Computed values

Calculations on Mg on Si's site next to P on Si's site in 4H-SiC [P63mc] (4H polytype, charge +1, spin 1, on the quasi-cubic site of Si and the quasi-cubic site of Si, about C1 symmetry, nucleus: C with 3 Si at 1.83 to 1.84 Å and 1 Mg at 2.10 Å, 3.42 Å from the atom with the most spin) with DFT-HSE06 yield a principal ¹³C hyperfine coupling constant of smallest magnitude of 3.71 MHz, a principal ¹³C hyperfine coupling constant of intermediate magnitude of 4.87 MHz, a principal ¹³C hyperfine coupling constant of largest magnitude of 33.7 MHz and a core-polarization correction to the ¹³C Fermi-contact hyperfine coupling of -11.7 MHz.